Q: What does r²SCAN give for Y3Au4Zn4 (space group Immm)?
A: The N(EF) is 0.49 per eV per atom.

Q: What does r²SCAN give for intermetallic PdInSn3 (space group C2/m)?
A: The width of the hyperbolic region is 0.00 eV and the average interband contribution to Im(ε) in the 800–2500 nm range is 76.